Computed values

F$\bar{4}$3m AlP(110)/F$\bar{4}$3m SiGe(110) interface, coincidence cell 2 | r2SCAN+rVV10 | work of separation 1.81 J/m² | shortest distance across 2.31 Å | interface dipole -0.28 eV
Amm2 BaTiO$_{3}$(100)/F$\bar{4}$3m ZnTe(100) interface | r2SCAN+rVV10 | shortest distance across 3.24 Å
AlN(000$\bar{1}$) with a PtIn$_{2}$ overlayer | r²SCAN | interface energy 2.12 J/m²
Sn substituting for Si at the TiSi(111)/Si(001) interface, 1.12 × 10¹⁴ atoms per square centimeter | r²SCAN (remark: an idealized interface; this method failed its lab check) | energy relative to the main interface site (in place of Si, in the interior of Si) 0.54 eV | energy relative to the main interface site (in place of Si, in the seventh atomic layer of Si) 0.47 eV | energy relative to the main interface site (in place of Si, in the third atomic layer of Si) 0.29 eV | energy relative to the main interface site (in place of Si, in the second atomic layer of Si) 0.05 eV | energy relative to the main interface site (in place of Si, in the first atomic layer of Si) 0.00 eV | energy relative to the main interface site (in place of Si, in the interior of TiSi) 1.79 eV
crystalline RhW on amorphous Al2O3 with 7 O/nm² between them | r2SCAN with HSE06 band edges (remark: a learned potential made the glass; doubtful) | hole barrier 3.07 eV
Mg in place of Ga at the interface of TiN(111) on GaN(10-10), 3.03×10¹⁴ per cm² | HSE06 (remark: the reference site may not be converged; a lone dopant may differ; an idealized interface; the same calculation in r2SCAN failed its lab check on Si and Ge) | segregation energy (from the interior of GaN) -2.16 eV
1L-ZrSe$_{3}$/1L-PtTe$_{2}$ | r2SCAN+rVV10 with HSE06 band edges (remark: unreliable, as it has next to no gap; this method failed a lab check: barrier for holes) | hole barrier from the lower sheet into the upper 1.080 eV
Fm$\bar{3}$m LaP(100) grown on P4$_{2}$/mnm MgF$_{2}$(100) | r2SCAN+rVV10 with HSE06 band edges | valence offset (film less substrate) 7.24 eV | conduction offset (film less substrate) -2.32 eV
Pb$_{3}$Ir gate electrode on Al$_{2}$O$_{3}$ | r²SCAN (remark: a learned potential made the glass) | work function of the parted electrode 3.863 eV | unrelaxed work of separation 0.223 J/m²
Sr-ended SrZrO$_{3}$(010) with an Au(111) overlayer | r2SCAN+rVV10 | spacing 2.70 Å
Pm$\bar{3}$m TiIr$_{3}$(110)/Fddd Sc$_{2}$Se$_{3}$(001) interface | r2SCAN+rVV10 (remark: this method failed a lab check: work of separation) | work of separation 2.30 J/m²
P6/mmm AlB$_{2}$(10$\bar{1}$1)/Fm$\bar{3}$m SrCl$_{2}$(111) interface | r2SCAN+rVV10 with HSE06 band edges (remark: this method failed a lab check: a barrier's change between two metals on one substrate) | electron barrier 2.63 eV | hole barrier 4.01 eV
monolayer phosphorene on Nb(100) | r2SCAN+rVV10 with HSE06 band edges (remark: the sheet didn't stay whole; this method failed a lab check: a barrier's change between two contacts, against spectra) | electron barrier 0.866 eV | hole barrier 0.651 eV
F$\bar{4}$3m AlSb(110) grown on P$\bar{4}$m2 InGaSb$_{2}$(100) [zincblende (110)], coincidence cell 2 | r2SCAN+rVV10 with dielectric-dependent hybrid r2SCAN band edges (remark: not checked against measurements) | valence offset (film less substrate) -0.68 eV | conduction offset (film less substrate) 0.95 eV
Cmcm TiSi2(010) on Cmc21 SrBi2Ta2O9(100) | r2SCAN+rVV10 | shortest distance across 1.76 Å | interface dipole -1.64 eV
I$\bar{4}$2d AgAlTe$_{2}$(110) grown on I$\bar{4}$2d CuInTe$_{2}$(110) | r2SCAN+rVV10 (remark: not checked against measurements) | valence offset (film less substrate) -0.55 eV | conduction offset (film less substrate) 0.74 eV
In$_{0.125}$Ga$_{0.875}$As$_{0.6875}$Sb$_{0.3125}$/GaAs$_{0.3125}$Sb$_{0.6875}$ heterojunction on a (001) InP substrate | HSE06 + SOC | electron barrier from the first layer into the second 0.320 eV | hole barrier from the first layer into the second -0.259 eV | calculated first layer's gap 0.592 eV | calculated second layer's gap 0.652 eV
Si(100) with a HfSi overlayer | r2SCAN with HSE06 band edges (remark: this method failed its lab check) | electron barrier 0.42 eV | hole barrier 0.70 eV [measured: HfSi on Si: Schottky barrier for electrons 0.53 eV]
Pnma LaFeO3(100) on R3m BaTiO3(11-20) | r2SCAN+rVV10 with HSE06 band edges | valence offset (film less substrate) 0.80 eV | conduction offset (film less substrate) 0.79 eV
Fm$\bar{3}$m ZrO$_{2}$(111)/Fm$\bar{3}$m Mg$_{2}$Sn(111) interface | r2SCAN+rVV10 | work of separation 0.75 J/m² | shortest distance across 2.00 Å | interface dipole -0.12 eV
Pm$\bar{3}$m YPd$_{3}$(110)/P6$_{3}$/mmc CaIn$_{2}$P$_{2}$(10$\bar{1}$0) interface | r2SCAN+rVV10 with HSE06 band edges (remark: this method failed a lab check: a barrier's change between two metals on one substrate) | electron barrier 1.24 eV | hole barrier -0.10 eV
amorphous SiO2/largely crystalline HfO2 with an oxide layer of 50% La and 50% Lu, at 10.9×10¹⁴ cations/cm² | r²SCAN (remark: a learned potential made the glass; this method failed its lab check) | threshold shift -0.626 V | added thickness 4.019 Å | energy per cation from its crystalline oxide -0.157 eV
Pm-3n Nb3Ge(110) on F-43m CdTe(110) | r2SCAN+rVV10 (remark: this method failed a lab check: work of separation) | work of separation 2.25 J/m²
InAlAs$_{2}$(001) with a Ta$_{2}$Ni overlayer | r2SCAN with HSE06 band edges (remark: this method failed its lab check) | electron barrier 0.66 eV | hole barrier 0.70 eV